Crystal & Symmetry & Theory & Sb-site bond length averaged over the 6 nearest neighbours [angstrom] \\
\hline
SbTeS & C2/m & PBEsol & 2.950 \\
La₆SbPSe₄ & C2/m & r2SCAN & 3.161 \\
AuSb & P21/m & PBEsol & 2.884 \\
Ba₂Ag₅SbSe₅S & Cm & r2SCAN & 2.896 \\
SbInSe₂ & Cm & r2SCAN & 2.907 \\